First-principles data

Cu2NiWO5 [P-1] by r2SCAN+U → magnetization M 0.00 μ_B/atom
LiFeSi2O6 [C2], start: r²SCAN by spin-polarised G₀W₀@r2SCAN (with r2SCAN+U's spin-orbit coupling added) → G0W0 quasiparticle band gap including spin-orbit coupling (r2SCAN starting point) 5.40 eV, CBM spin splitting (G0W0+SOC, r²SCAN starting point) 0.00 eV, onset of unoccupied d states measured from the conduction band bottom (G0W0+SOC, r2SCAN starting point) 0.00 eV